{"compound": "near-interface O vacancy at the nitrided SiO2/Si(001) interface", "system": "1.1 Å into the amorphous SiO2 from interface 1, at a site bonded to 2 Si", "method": "TASK", "remark": "one site in one model; one charge is only metastable; the same calculation in HSE06 missed its lab check", "thermodynamic transition level ε(+2/+1) relative to the Si valence band maximum [eV]": -0.71, "thermodynamic transition level ε(+2/0) relative to the Si valence band maximum [eV]": -1.84, "thermodynamic transition level ε(+1/0) relative to the Si valence band maximum [eV]": -2.97}
{"compound": "Al2SbAs", "space_group": "P-4m2", "system": "interstitial Na, an ordered alloy, in the growth that favours it most, with chemical potentials relative to the elements of -0.67 eV for Na", "method": "r2SCAN+rVV10 with HSE06 band edges", "remark": "a lower state may be missing; not checked against measurements", "defect formation energy at the valence band maximum (q = +1) [eV]": 0.05, "midgap formation energy [eV]": 0.71}
{"compound": "the reaction N2H4* → 2 NH2* on Ru(0001) precovered with 1.9 chd per nm²", "system": "1.59 nm² cell, chd: 1,3-cyclohexadiene", "method": "RPBE//rev-vdW-DF2", "remark": "any barrier to entering the layer is left out", "transition-state level on the energy profile, with the gas-phase reactant as zero [eV]": 0.05}
{"compound": "reaction Rh(EtCp)(cod)* → Rh(cyclo[C(CHCH3)CHCHCHCH])(cod)* + H* on Rh(211) precovered with 11.2 H per nm²", "system": "1.78 nm² cell, cod: 1,5-cyclooctadiene", "method": "r2SCAN+rVV10//rev-vdW-DF2", "remark": "the same calculation in rev-vdW-DF2 missed its lab check on clean surfaces' barriers; an adsorbate's ring lies on the surface, and has nearly left its metal; the slab's lower magnetic state isn't used", "forward activation barrier from the adsorbed reactant [eV]": 0.65}
{"compound": "reaction MoOF4(g) + 3/16 chd(g) → Mo(s) + 1/8 CF4(g) + CF2O(g) + 3/2 HF(g)", "system": "chd: 1,3-cyclohexadiene", "method": "r2SCAN+rVV10//rev-vdW-DF2", "remark": "this method missed its lab check, putting depositions too far uphill", "electronic energy of reaction [eV]": 3.18, "ΔrG at 200 °C, pi = 1 bar for every gas [eV]": 2.21, "ΔrG at 300 °C, pi = 1 bar for every gas [eV]": 2.02, "ΔrG at 400 °C, pi = 1 bar for every gas [eV]": 1.83}
{"compound": "beta-Ga2O3", "space_group": "C2/m", "system": "N on O's site next to Sn on Ga's site, charge +1, spin 1/2, on the Ga site with 6 O at a mean 2.00 Å and the O site with 3 Ga at a mean 1.87 Å, about Cs symmetry, nucleus: Ga with 4 O at 1.82 to 1.89 Å, 3.46 Å from the atom with the most spin, mean of 2 alike", "method": "DD-PBE0 on HSE06 geometries", "CQ(⁶⁹Ga) [MHz]": 20.6, "spin-up minus spin-down electron count in the atom's Voronoi cell [electrons]": -0.001}
{"compound": "amorphous InZnO_x (In/Zn = 1/1)", "system": "O atom (neighbours In at 2.06 Å (which has 5 O), In at 2.08 Å (5 O), In at 2.17 Å (4 O); 2.54 Å from the defect) at interstitial H (charge -1; as H on metal; nearest metals In at 1.9 Å, Zn at 2.0 Å, In at 2.2 Å, In at 3.0 Å and In at 3.4 Å)", "method": "r2SCAN", "remark": "such values missed their lab check; a learned potential made the glass; usually not the lowest form at this charge; includes a lasting rearrangement of the glass", "C_Q(¹⁷O) [MHz]": 5.20, "quadrupolar asymmetry": 0.62}
{"compound": "hydroxylated α-Al2O3(0001), with 15.3 bridging OH per nm²", "system": "band of the symmetric Al-O stretch of O bonded to three Al (mixed with the rock of CH3 bonded to Al; one mode per cell) at the reacting site after the step O-SiMe3* + AlMe3 → O-AlMe2* + SiMe4 (earlier: SiMe3(NMe2) binds at O-H and loses NMe2 as HNMe2), 1.4 nm² cell", "method": "rev-vdW-DF2", "remark": "such values missed their lab check in r2SCAN+rVV10; the product may have lower forms; less sure, as it couples to atoms that were held", "harmonic vibrational frequency [cm⁻¹]": 606}
{"compound": "reaction NiCp(NO)* → Ni(NO)* + (Cp)* on Ni-terminated δ-Ni2Si(100) (axes b < a < c) precovered with 3.8 Cl per nm²", "system": "1.05 nm² cell", "method": "harmonic transition-state theory on rev-vdW-DF2", "remark": "this method missed its lab check on clean surfaces' barriers; the layer rearranges into a higher form than its reference, and a lower one may exist; an adsorbate's ring lies on the surface, and has nearly left its metal; the barrier may be too high, as the path starts above the reactants' lowest state; may be too fast, as any rise to the separated fragments isn't counted", "lg(k_fwd/s⁻¹) at 200 °C": 0.4, "lg(k_fwd/s⁻¹) at 300 °C": 2.8, "lg(k_fwd/s⁻¹) at 400 °C": 4.4}
{"compound": "monoclinic hafnia", "space_group": "P21/c", "system": "tungsten replacing hafnium adjacent to silicon replacing hafnium, charge +1, spin 1/2, about C1 symmetry, nucleus: Hf with 7 O at 2.04 to 2.25 Å, 3.42 Å from the atom with the most spin", "method": "HSE06", "spin-up minus spin-down electron count in the atom's Voronoi cell [electrons]": 0.006, "d-orbital spin population in the atom's PAW sphere [electrons]": 0.005}
{"compound": "the reaction Si(CH3)2(CHCH2)* → Si(CH3)(CHCH2)* + CH3* on Al/Cu-terminated θ-CuAl2(101)", "method": "harmonic transition-state theory on rev-vdW-DF2", "remark": "this method missed its lab check on barriers", "lg(k_fwd/s⁻¹) at 200 °C": 3.5, "lg(k_fwd/s⁻¹) at 300 °C": 5.1, "lg(k_fwd/s⁻¹) at 400 °C": 6.3}
{"compound": "cubic AlSb (aluminum antimonide)", "space_group": "F-43m", "system": "hydrogen interstitial at the Sb-core 30-degree Shockley partial, Burgers vector 1/6⟨112⟩, line along ⟨110⟩, glide plane (111), core structure: glide set, with its core atoms paired along the line, one defect per 17.5 Å of line", "method": "r2SCAN", "nearest-neighbor distance of H at the dislocation core, charge state -1 [Å]": 1.72, "q_Löwdin(H) at the dislocation core, defect charge q = -1 [e]": -0.07, "distance from the dislocation core center to the most stable site, q = -1 [Å]": 1.0, "excess Voronoi volume of its most stable site in the clean dislocation core, for charge state -1 [%]": 5.0}
{"compound": "tetragonal (P42/nmc) Hf0.5Zr0.5O2 with Pr on 18.8% of the cation sites and compensating vacancies on 4.69% of the O sites", "system": "stress-free, one quasi-random Hf13Zr13Pr6O61 cell", "method": "HSE06 on r2SCAN+rVV10 geometries", "remark": "not checked against measurements; the polar phase is strongly distorted; the tetragonal cell is distorted, and is tetragonal only on average; nearer to cubic than to tetragonal; 4f levels left out", "E_HOMO − E_HOMO(polar Pca2_1 phase), anion-aligned [eV]": 0.12, "lowest unoccupied level relative to that of the polar Pca21 phase, aligned at the anions [eV]": 0.26}
{"compound": "clean (111) surface of germanium in its 2×2 adatom reconstruction", "system": "reaction GeH3CH3(g) → GeH2CH3* + H* (dissociative adsorption; GeH2CH3 goes to the Ge rest atom and H to the Ge adatom) at an adatom and the nearest rest atom (bare Ge and bare Ge), 1.66 nm² cell", "method": "HSE06-D3(BJ)//r2SCAN+rVV10", "remark": "r2SCAN+rVV10 missed its lab check on barriers; a lower path may exist", "activation energy with respect to the adsorbed reactant [eV]": 0.77, "ΔETS with reactants at infinite separation as reference [eV]": 0.33, "reverse reaction barrier [eV]": 1.66, "max(Ej − Ei) over all states i and later states j of the reaction path [eV]": 0.77}
{"compound": "clean Pt(111)", "system": "reaction MoCl5 → MoCl4* + Cl* (dissociative adsorption), 1.07 nm² cell", "method": "rev-vdW-DF2//r2SCAN+rVV10", "remark": "r2SCAN+rVV10 missed its lab check on barriers; its electronic state is in doubt", "activation energy with respect to the adsorbed reactant [eV]": 0.16, "ΔETS with reactants at infinite separation as reference [eV]": -2.36, "reverse reaction barrier [eV]": 0.22}
{"compound": "dimerized Si(100) (2×1) with a single Cl chemisorbed on every dimer atom", "system": "one impact of a neutral 75 eV Ar atom, incident along the normal, aimed at a point 0.1 Å from the highest Si atom, on a line that passes 0.75 Å from Cl 1.9 Å above the top and 0.10 Å from Si at the top, slab at 0 K, depths below the host's highest atom, negative above it", "method": "r2SCAN molecular dynamics", "remark": "one trajectory, not a mean", "projectile nearest-neighbour distance after 19.6 fs [Å]": 1.58, "projectile nearest-neighbour distance after 24.5 fs [Å]": 2.18, "projectile nearest-neighbour distance after 63.1 fs [Å]": 2.35, "projectile nearest-neighbour distance after 176 fs [Å]": 3.95, "projectile nearest-neighbour distance after 296 fs [Å]": 3.00, "projectile nearest-neighbour distance after 392 fs [Å]": 4.02}